## monoclinic MgZnO$_{2}$ (Cm), (010) surface, t$_{film}$ = 4.9 Å
HSE06@PBE results
calculated E$_{gap}$: 3.9 eV
expt.: Mg0.5Zn0.5O (alloy): band gap = 4.5 eV (film, metastable solid solution)

## trigonal Ga$_{2}$AlAsSb$_{2}$ (P3m1), (11$\bar{2}$0) surface, t$_{film}$ = 8.6 Å
revPBE results
VBM depth below vacuum: 4.6 eV